Task: estimate the transition-state theory on HSE06-D3(BJ)//r2SCAN+rVV10 result for the etch step (*Ge)SiH(OH)2 + HCl(g) → *GeH + SiHCl(OH)2(g) (HCl breaking the last Si-Ge back bond) on Ge(111) surface with each topmost Ge atom bonded to one H atom (simulation box with 1.25 nm² in-plane area) (remark: r2SCAN+rVV10 missed its lab check on barriers).
Answer: log10(r/s⁻¹) for barrier crossing per vacant site from the gas at 1 Torr and 25 °C -13.4, log10(r/s⁻¹) for barrier crossing per vacant site from the gas at 1 Torr and 250 °C -6.8, log10(r/s⁻¹) for barrier crossing per vacant site from the gas at 1 Torr and 600 °C -3.2, log10 of the rate constant in s⁻¹ for reaction from the adsorbed state at 25 °C -8.6, log10 of the rate constant in s⁻¹ for reaction from the adsorbed state at 250 °C 0.2 and log10 of the rate constant in s⁻¹ for reaction from the adsorbed state at 600 °C 4.8

Task: estimate the transition-state theory on ωB97M-V//r2SCAN+rVV10 result for the reaction O-SiHMe2* + O3 → O-SiMe2(OOOH)* (oxidant's insertion; following O-H* + SiH2Me2 → O-SiHMe2* + H2; the grafted Si is bonded to one O of the surface) on hydroxylated α-cristobalite SiO2(101) with 4.9 single silanols per nm² (slab model with a 1.63 nm² lateral cell) (remark: not checked against measurements; one determinant describes ozone poorly).
Answer: log10(rate/s⁻¹) per free site from the gas at 1 Torr, 100 °C 0.0, log10(rate/s⁻¹) per free site from the gas at 1 Torr, 200 °C 0.5, log10(rate/s⁻¹) per free site from the gas at 1 Torr, 300 °C 0.8, log10(rate/s⁻¹) per free site from the gas at 1 Torr, 400 °C 1.0, log10 of the rate constant in s⁻¹ from the adsorbed state at 100 °C 6.3 and log10 of the rate constant in s⁻¹ from the adsorbed state at 200 °C 7.5

Task: estimate the transition-state theory on HSE06-D3(BJ)//r2SCAN+rVV10 result for the etch step (*C)3Si• + CF4(g) → (*C)3SiF + CF3(g) (the dangling bond taking F from CF4) on hydrogen-terminated 4H-SiC(0001) with one Si-H bond per top-layer Si atom (simulation box with 0.98 nm² in-plane area) (remark: this method missed its lab check on barriers; on the hexagonally stacked one of this polytype's two terraces; semilocal DFT tends to lower or remove radicals' barriers).
Answer: log10(r/s⁻¹) for barrier crossing per vacant site from the gas at 1 Torr and 25 °C -16.9, log10(r/s⁻¹) for barrier crossing per vacant site from the gas at 1 Torr and 250 °C -8.2, log10(r/s⁻¹) for barrier crossing per vacant site from the gas at 1 Torr and 600 °C -3.3 and log10 of the rate constant in s⁻¹ for reaction from the adsorbed state at 25 °C -8.7

Q: What does transition-state theory on HSE06-D3(BJ)//r2SCAN+rVV10 with a CCSD(T) cluster correction give for the reaction GeH3SiH3(g) + H* → GeH3* + SiH4(g) (exchange with a surface group; the molecule's Ge atom gives one of its own H atoms to the leaving group, and takes the surface's) at a surface Si atom on hydrogen-terminated Si(111) surface (simulation box cross-sectional area: 1.15 nm2) (remark: not checked against measurements)?
A: The log10(r/s⁻¹) per free site from the gas at 1 Torr and 400 °C is -6.9, the log10(r/s⁻¹) per free site from the gas at 1 Torr and 600 °C is -4.6, the log10(r/s⁻¹) per free site from the gas at 1 Torr and 800 °C is -3.1, the log10(r/s⁻¹) per free site from the gas at 1 Torr and 1000 °C is -2.0, the log10 of the rate constant (s⁻¹) for reaction from the adsorbed state at 400 °C is 1.4 and the log10 of the rate constant (s⁻¹) for reaction from the adsorbed state at 600 °C is 4.1.

Q: What does transition-state theory on HSE06-D3(BJ)//r2SCAN+rVV10 give for the ligand transfer F* + SiCl3(CH3) → Cl* + SiFCl2(CH3), which hands Cl to a top Hf atom (originally bonded to 5 F and 1 O) on amorphous HfO2 surface with an F coverage of 6.7 nm⁻² (periodic surface cell, 1.19 nm² in area) (remark: r2SCAN+rVV10 missed its lab check on barriers; one patch of a glass that a learned potential made; the barrier may be largely the molecule's release from another site; the surface is metastable, as it has a lower form)?
A: The log10(rate/s⁻¹) per free site, from the gas at 1 Torr and 150 °C is -1.7, the log10(rate/s⁻¹) per free site, from the gas at 1 Torr and 250 °C is -1.4, the log10(rate/s⁻¹) per free site, from the gas at 1 Torr and 350 °C is -1.1, the log10 of the rate constant (s⁻¹) from the adsorbed state at 150 °C is 1.0, the log10 of the rate constant (s⁻¹) from the adsorbed state at 250 °C is 3.1 and the log10 of the rate constant (s⁻¹) from the adsorbed state at 350 °C is 4.5.